{"formula": "B₂NP", "sg": "P3m1, no. 156", "case": "(11-20) biaxial strain, ε = -1%", "xc": "PBE", "unit cell dimension a [Å]": 2.878, "lattice constant c [Å]": 4.822, "density [g cm⁻³]": 3.176, "avg. NN distance rNN [Å]": 1.683, "shortest P–neighbor distance in the first coordination shell [Å]": 1.841, "longest P bond length in the first coordination shell [Å]": 1.958}